Calculations on SiHCl3* → SiCl3* + H* on Co/Si-terminated CoSi(100) with 1.9 (Cp) per nm² already adsorbed (1.56 nm² surface supercell) with harmonic transition-state theory on optB88-vdW//rev-vdW-DF2 (remark: the same calculation in rev-vdW-DF2 missed its lab check on clean surfaces' barriers; may be too fast, as any rise to the separated fragments isn't counted) yield a log10 of the forward rate constant in s⁻¹ (200 °C) of 7.6, a log10 of the forward rate constant in s⁻¹ (300 °C) of 8.5 and a log10 of the forward rate constant in s⁻¹ (400 °C) of 9.1.
With r2SCAN+rVV10, we obtain for the band of the Si-O stretch of OH bonded to Si (mixed with the motion of the slab's own bonds; 4 modes per cell) on Si(100)-(2×1) surface made up of H–Si–Si–OH dimers with all OH groups on one side of the row (1.2 nm² supercell) (remark: not checked against measurements) an infrared intensity (per cell, field normal to the surface) of 260 km/mol.
With r2SCAN-D4/SMD//B3LYP-D4, we obtain for the GeH2(OH)-GeH3 + H2SO5 reaction in water (Ge–Ge bond oxidation, Ge cluster model) (3 additional explicit water molecules, 1 M preassociated etchant, stepwise oxidation) (remark: this method missed its lab check) a Gibbs energy of the reactant complex relative to the separated reactants (25 °C) of 1.9 kJ/mol, a Gibbs energy of the first transition state relative to the separated reactants (Ge-O forms, 25 °C) of 29.7 kJ/mol, a Gibbs energy of the first intermediate relative to the separated reactants (adduct, 25 °C) of 19.4 kJ/mol, a Gibbs energy of the second transition state relative to the separated reactants (H transfer, 25 °C) of 15.5 kJ/mol, a Gibbs energy of the second intermediate relative to the separated reactants (adduct, 25 °C) of 9.7 kJ/mol and a Gibbs energy of the third transition state relative to the separated reactants (2 Ge-O bonds form, Ge-Ge breaks, O-O breaks and H transfer, 25 °C) of 59.1 kJ/mol.
Calculations on the band of the symmetric C-H stretch of CH3 bonded to C (2 modes per cell) at the reacting site after the step O-H* + Hf(MeCp)2Me(OMe) → O-Hf(MeCp)2Me* + MeOH on α-cristobalite SiO2(101) with 4.9 single silanols per nm² (1.6 nm² cell) with r2SCAN+rVV10 (remark: such values missed their lab check in r2SCAN+rVV10; the product may have lower forms) yield a harmonic wavenumber of the band's lowest mode of 3011 cm-1 and a harmonic wavenumber of the band's highest mode of 3016 cm-1.